| compound | space group | system | method | remark | result |
|---|---|---|---|---|---|
| Al$_{6}$Fe$_{6}$Cu$_{3}$Mn | C2 | -0.5% biaxial strain in the (010) plane | DFT-PBEsol | - | lattice constant a 4.902 Å; lattice constant b 16.26 Å; lattice constant c 4.902 Å; density 6.721 g/cm³; mean distance to the nearest neighbour 2.409 Å; shortest distance from Cu to its first shell of neighbours 2.451 Å |
| ordered Hf$_{0.25}$Zr$_{0.25}$Ti$_{0.5}$NiSi | Cm | +0.8% uniaxial strain along [100] | DFT-r2SCAN | - | longest distance from Zr to its first shell of neighbours 3.417 Å |
| Bi$_{2}$Ni$_{2}$ScCe | P$\bar{4}$m2 | - | DFT-PBEsol | - | spin polarisation near the Fermi level 76.51 %; largest spin moment on one atom 0.677 μB |
| Ni$_{3}$PtSi$_{2}$ | P$\bar{6}$m2 | at 4.5 GPa | DFT-r2SCAN | - | change in volume -1.965 % |
| Ga$_{2}$Ir$_{2}$ScSr | P$\bar{3}$m1 | - | vdW-DF2 | - | density of states within about 0.2 eV of the Fermi level 0.390 states/eV per atom; shear modulus (Hill average) 28.03 GPa; Young's modulus (Hill average) 74.35 GPa; elastic constant C11 136.5 GPa; elastic constant C12 74.56 GPa; elastic constant C13 40.70 GPa |
| AuPSe$_{2}$ | Pm | on the lattice of AuPS2 | PBEsol+D3(BJ) | - | calculated band gap 0.00 eV |
| SrBaGeAs$_{2}$ | P2$_{1}$ | +1.5% biaxial strain in the (001) plane | MACE-MPA-0 (machine-learned potential) | - | volume 31.0 Å³ per atom |
| BeZnSeTe | I-4m2 | - | r2SCAN+D3(BJ) | - | volume 22.3 Å³ per atom |
| FeMn$_{5}$ | Cmmm | - | PET-OMat-S (machine-learned potential) | - | lowest optical phonon at the zone centre (negative if imaginary) 159.2 cm⁻¹ |
| MnRuBr6 | C2/m | - | DFT-HSE06 | - | largest spin moment on one atom 4.530 μB |
| sulfurous dichloride | P2$_{1}$/c | at 4 GPa | r2SCAN+D3(BJ) | - | calculated band gap 3.72 eV |
| AlFeCo | I4mm | - | DFT (LDA) | doubtful: it includes the strain energy of another functional's geometry | formation energy -0.31 eV per atom |
| SnAuScS$_{4}$ | Imma | - | DFT-HSE06 | - | calculated band gap 0.64 eV |
| SrKP | P4/nmm | - | TASK | - | mean electron effective mass 0.39 electron masses |
| K5PtAuO2 | P4/mmm | - | DFT-r2SCAN | - | volume 28.3 Å³ per atom |
| ZnSiCl6 | R-3 | - | DFT-PBEsol | - | volume 20.0 Å³ per atom |